Calculated properties

formula; space group; system; functional; remark; result
amorphous Si44O66 (SiOₓ, x = 1.5); -; reaction Si-Si + H2 → Si-H + H-Si of one molecule with one Si-Si bond, site picked for a low transition state and a low product: 2.36 Å bond, attacked Si coordinated by 2 O and 2 Si, leaving Si coordinated by 2 O and 2 Si at 100°, 101°, 108° to the bond; rev-vdW-DF2 on r²SCAN+rVV10 geometries; "the same calculation in r2SCAN+rVV10 missed its lab check on reaction energies; the glass is a bond-switching model"; reaction energy (from the free gas and the empty glass, negative if favourable) -0.68 eV
gas-phase proton-transfer reaction ReF6 + H2O2 → Re(OOH)F5 + HF; -; -; ωB97M-V//ωB97X-D3(BJ); -; "Eckart tunneling factor at the highest transition state (100 °C) 1; Eckart tunneling factor at the highest transition state (200 °C) 1; Eckart tunneling factor at the highest transition state (300 °C) 1; Eckart tunneling factor at the highest transition state (400 °C) 1"
amorphous indium gallium zinc oxide with an atomic ratio of In:Ga:Zn = 1:1:2; -; O atom (bonded to 4 Zn at 1.94 to 2.06 Å), defect-free, melt-quenched sample 7; r2SCAN; "such values missed their lab check; a learned potential made the glass"; "quadrupole coupling C_Q of ¹⁷O 2.92 MHz; field-gradient asymmetry η 0.78"
bare Nb(110); -; ordered monolayer of the carboxylic acid C9H18O2 (R-COOH → RCOO* + ½ H2, R = octyl), 5.21 molecules per nm², 2 per cell; r²SCAN+rVV10 on rev-vdW-DF2 geometries; "not checked against measurements; a carboxylate has bent over, and binds through its carbon too"; reaction energy per molecule (from the uncoated surface and the gas, negative if favourable) -3.85 eV
β-gallium oxide; C2/m, monoclinic; Ge_Ga–Zn_Ga complex, energetically preferred configuration in each charge state; HSE06; "the supercell may bias an open shell's anisotropy; not checked against measurements"; "change in formation energy at a hydrostatic volume change of -1.5% (charge +1, Fermi level at the valence band top) 53 meV; change in formation energy at a hydrostatic volume change of +1.5% (charge +1, Fermi level at the valence band top) -55 meV; change in formation energy at -2% biaxial strain in the (001) plane (charge +1, Fermi level at the valence band top) 154 meV; change in formation energy at +2% biaxial strain in the (001) plane (charge +1, Fermi level at the valence band top) -106 meV; change in formation energy at -1% strain under uniaxial stress along [100] (charge +1, Fermi level at the valence band top) 46 meV; change in formation energy at +1% strain under uniaxial stress along [100] (charge +1, Fermi level at the valence band top) -47 meV"
reaction Rh(acac)3(g) + 9 N2H4(g) → Rh(s) + 6 CO(g) + 21/2 H2(g) + 9 N2(g) + 9 CH4(g); -; acac: acetylacetonate; ωB97M(2) with measured sublimation enthalpies; the same calculation in ωB97M-V missed its lab check; reaction enthalpy at 298 K -11.15 eV
amorphous indium gallium zinc oxide with an atomic ratio of In:Ga:Zn = 2:1:3; -; "Zn atom (bonded to 4 O; 2.45 Å from the defect) at interstitial H (charge +1; as a hydroxyl; nearest metals Zn at 2.4 Å, In at 2.7 Å, In at 2.7 Å, Zn at 2.9 Å and Zn at 3.0 Å)"; LAK on r²SCAN geometries; "such values missed their lab check; a learned potential made the glass"; quadrupole coupling C_Q of ⁶⁷Zn -23.1 MHz
N dangling bond bonded to three Ga in the Si3N4/GaN(1-100) interfacial region; -; at a depth of 0.8 Å in the GaN from interface 1; HSE06; one site in one model; "net spin moment (charge state +1) 2 μB; length of the N atom's shortest bond, to Ga (charge state +1) 1.890 Å; intrinsic atomic orbital (IAO) charge of the N atom (charge state +1) -0.58 e; largest Hirshfeld spin of one atom, on N (charge state +1) 0.75 μB"
VSi2; P6222; randomly placed Si vacancies, 5.8 per 100 lattice sites, or 9% of the Si sites, begun with parallel moments; PBEsol; -; "mean size of an atom's magnetic moment 0.00 μB; largest size of an atom's magnetic moment 0.14 μB"
carbon; Fd-3m, cubic; N_C–V_C complex, spin-polarized, total moment 0 μB at charge state +1 and 1 μB at charge state 0; r2SCAN; "may be a broken-symmetry spin state; such barriers missed their lab check, and real ones can be far lower"; "classical capture barrier from the configuration-coordinate curves (hole capture at charge 0) 0.29 eV; Marcus capture barrier (hole capture at charge 0) 0.26 eV"
amorphous ternary oxide containing gallium and zinc in a mole ratio of 1 to 2; -; "Zn atom (bonded to 3 O and 1 H; to 4 O without the defect; 1.69 Å from the defect) at an O vacancy holding two H (charge +2; as one H on metal and a hydroxyl; the missing O was bonded to 4 Zn; nearest metals Zn at 1.8 Å, Zn at 1.9 Å, Zn at 2.1 Å, Zn at 2.4 Å and Zn at 3.4 Å)"; LAK on r²SCAN geometries; "such values missed their lab check; a learned potential made the glass"; quadrupole coupling C_Q of ⁶⁷Zn 16.9 MHz
gallium antimonide; -; Si_Sb–Te_Sb complex, charge 0, Cs symmetry, local vibrational mode: the 2nd highest of 3; RPBE at r²SCAN's lattice; -; harmonic wavenumber (64-site cell, one k-point) 367 cm-1
(2×1)-reconstructed Si(001) slab with the remaining surface sites capped by Cl atoms; -; reaction GeH3SiH3(g) → GeH2SiH3* + H* (dissociative adsorption) at the two atoms of one dimer (bare Si and bare Si), calculated in a cell of 2.36 square nanometers; r²SCAN+rVV10; -; "zero-point correction to the activation barrier (from the adsorbed state) 0.00 eV; zero-point correction to the transition-state energy (relative to the separated reactants) 0.00 eV; zero-point correction to the adsorption energy before reaction 0.01 eV; zero-point correction to the reaction energy (from the separated reactants to the product) 0.06 eV"
3C-silicon carbide; -; V_C, spin-polarized, total moment 0 μB at charge state +2 and 1 μB at charge state +1; HSE06; such energies were too low in their lab check; "vertical photoionization energy (electron release from charge +1) 1.09 eV; vertical emission energy if radiative (hole capture at charge +1) 1.14 eV"
fluorinated m-HfO2(-111) with 18.3 F/nm²; -; "top Hf atom (originally bonded to 6 F; already out on the surface, 6.3 Å from its lattice site) carrying 2 SCH3 (the surface has 2 F fewer), reconstructed surface, 1.31 nm² cell"; r²SCAN+rVV10; "includes a rearrangement of the surface; the surface has many rebuilt forms, and lower ones may exist; the surface is metastable, as it has a lower form"; "Bader charge of the Hf atom 2.66 e; total Bader charge of the ligands -0.92 e; outward displacement of the Hf atom -0.18 Å; length of the Hf atom's shortest bond to the surface 2.16 Å; number of the Hf atom's remaining bonds to the surface 2"
thermal atomic layer deposition of Ir on Ir(100) from IrF6 and SiH4, with IrF6 dosed first; -; doses: 10 Pa for 2 s then 100 Pa for 10 s, with 5 s purges; a mean-field microkinetic model on optB88-vdW//rev-vdW-DF2 (worse than guessing on published processes); "this model missed its lab check; some by-products' volatility is assumed; the window has gaps"; "lowest temperature of the ALD window (scanned from 50 to 400 °C) 175 °C; highest temperature of the ALD window (scanned from 50 to 400 °C) 400 °C"